| Crystal | Symmetry | System | Functional | Result |
|---|---|---|---|---|
| I₆KLaTl₂ | R3 | - | HSE06 | volume 50.5 Å³ per atom |
| Y2C3N6 | C2/m | - | PET-MAD-S 1.6 (machine-learned potential) | lowest optical phonon at the zone centre (negative if imaginary) 104.8 cm⁻¹; mean lattice thermal conductivity at 300 K 5.937 W/(m K); mean lattice thermal conductivity at 300 K with a single isotope of each element 5.939 W/(m K) |
| Ba₂C₃ | Pnnm | - | vdW-DF3-opt1 | formation energy -0.07 eV per atom |
| Al₃Rh₂Ta | P4/mmm | - | PET-MAD-S 1.6 (machine-learned potential) | volume 14.3 Å³ per atom |
| Ru3Zn | P-6m2 | -1% biaxial strain in the (10-10) plane | PBEsol | volume 13.2 Å³ per atom |
| Mg₃S₂Se₄Zn₃ | Cm | on the lattice of Cd3Zn3S2Se4 | r2SCAN | mean distance to the nearest neighbour 2.460 Å; mean distance from the Mg site to its 4 nearest neighbours 2.551 Å |
| A15 PdTi₃ | - | - | BEEF-vdW | formation energy -0.30 eV per atom |
| Ag₂F₅Sc | Immm | - | PBEsol | computed band gap 1.42 eV |
| LiNaO₄SiSr | I4̄ | - | r2SCAN | volume 11.9 Å³ per atom |
| ordered GaP₀.₈Sb₀.₂ | Cm | - | PBEsol0 | computed band gap 2.19 eV |
| PbSbTi₂Zr₂ | I4mm | - | r2SCAN | density of states within about 0.2 eV of the Fermi level 0.785 states/eV per atom |
| ZrTi2Ni3Si3 | P3m1 | -1.5% biaxial strain in the (0001) plane | r2SCAN | lattice constant a 3.914 Å; lattice constant c 9.889 Å; density 5.661 g/cm³; mean distance to the nearest neighbour 2.394 Å; shortest distance from Zr to its first shell of neighbours 2.455 Å; longest distance from Zr to its first shell of neighbours 2.548 Å |